First-principles data

| compound | space group | system | method | remark | result |
|---|---|---|---|---|---|
| the reaction Ru(C2H5)Cp(CO)2* → Ru(C2H4)Cp(CO)2* + H* on Ru(0001) precovered with 5.0 O per nm² | - | 1.59 nm² cell | harmonic transition-state theory on RPBE//rev-vdW-DF2 | may be too fast, as any rise to the separated fragments isn't counted; the reactant is unbound in this method, so this means little | log₁₀ of the forward rate constant kf (s⁻¹) at 200 °C 0.9; log₁₀ of the forward rate constant kf (s⁻¹) at 300 °C 2.8; log₁₀ of the forward rate constant kf (s⁻¹) at 400 °C 4.1 |
| the aqueous equilibrium [Cr(H2O)6]³⁺ + F⁻ ⇌ [CrF(H2O)5]²⁺ + H2O | - | - | ωB97M-V/SMD//B3LYP-D4 with 12 explicit outer waters | this method missed its lab check; the method's mean absolute error on like measurements is 1.8 log units | log stability constant (log₁₀ K) at 25 °C 4.8; standard Gibbs free energy of reaction at 25 °C -27.2 kJ mol⁻¹ |
| B-tantalum pentoxide | C2/c, No. 15 | point defect S(O), site 4e (2 × Ta, mean bond length 1.91 Å) | r2SCAN with HSE06 band edges | a further charge may be stable | maximum stable charge state 6 e; lowest stable net charge 0.00 e |
| magnesium- and tungsten-codoped wurtzite AlN, with 37.5% and 12.5% of cation sites occupied, respectively | - | zero stress, one Al24Mg18W6N48 special quasirandom structure (SQS) | r2SCAN+rVV10 | - | effective coordination number around Al 3.8; mean bond length around Al 1.887 Å; effective coordination number around Mg 3.8; mean bond length around Mg 2.063 Å; effective coordination number around W 3.9; mean bond length around W 1.881 Å |
| the product complex of the gas-phase reaction WF6 + Si(NH2)4 → W(NH2)F5 + SiF(NH2)3 | - | singlet; second reactant: a molecular model of an amino group; surface modeled: silicon nitride | r2SCAN-D4//ωB97X-D3(BJ) | not checked against measurements | ΔH_298 with respect to the isolated reactants -80.4 kJ mol⁻¹ |
| wurtzite Al0.67Sc0.33N containing 8.33 at.% gallium relative to total cations | - | zero stress, one Al28Sc16Ga4N48 special quasirandom structure (SQS) | DFT-HSE06 | not checked against measurements | a 3.267 Å; unit-cell dimension along the c axis 5.024 Å |
| B3 aluminum arsenide | - | O(As)–Si(Al) complex, charge +1, C3v symmetry, local vibrational mode: the 4th highest of 5, in a phonon gap | DFT-r2SCAN | - | kinetic energy distribution (KED) fraction for the Si atom in the defect 0.59; fraction of the mode's kinetic energy on an As atom 2.37 Å from the defect's Si (largest fraction among 3 such atoms) 0.10; kinetic energy distribution (KED) fraction for the 2nd most contributing of 3 As atoms located 2.37 Å from the defect Si 0.10; mode kinetic energy fraction on As at 2.37 Å from the defect Si atom (3rd highest value among 3 such neighbors) 0.10; vibration angle of the defect's Si atom from a ⟨111⟩ direction 0 degrees |
| aqueous cleavage of the Si-Sb bond of SiH2(OH)-SbH2 (a cluster model of antimony-doped silicon) by HF2⁻ | - | plus 3 explicit H2O, etchant conc. 1 M, proceeding associatively | ωB97M-V/SMD//B3LYP-D4 | this method missed its lab check; the vibrations don't confirm a saddle | relative Gibbs energy of TS1 (Si-F formation, 25 °C, separated reactants taken as zero) 47.9 kJ mol⁻¹ |
| magnesium- and tin-codoped wurtzite AlN, with 12.5% and 12.5% of cation sites occupied, respectively | - | 0 GPa, one Al36Mg6Sn6N48 quasirandom supercell, lowest of the unconstrained ferroelectric switching paths found, 48 formula units | HSE06 on r2SCAN+rVV10 geometries | - | computed bandgap (at the transition state) 2.80 eV |
| surface dissociation step SiHI3* + * → SiI3* + H* on Ni/Si-terminated NiSi(111) | - | - | r2SCAN+rVV10//rev-vdW-DF2 | not checked against measurements | reaction energy for separately adsorbed reactants and products -1.69 eV |
| the reaction HF* → F* + H* on Si-terminated NbSi2(10-12) | - | - | optB88-vdW//rev-vdW-DF2 | the same calculation in rev-vdW-DF2 missed its lab check | activation energy from the adsorbed reactant 0.15 eV; ETS relative to the gas-phase reactant -0.08 eV |
| amorphous SiO2 with a methylated surface, used as a model of SiOCH, having 2.8 Si-CH3 and 1.4 OH per square nanometer | - | (benzene)(1,3-cyclohexadiene)ruthenium adsorbed on a full inhibitor layer of acetic acid (bound by AcOH + OH* → C2H3O2* + H2O; 0.7 per nm²), 1.45 nm² periodic slab model | HSE06-D3(BJ)//r2SCAN+rVV10 | not checked against measurements; one patch of a glass that a learned potential made; the slab may have a lower form | adsorption energy of the intact molecule, negative when bound -0.70 eV |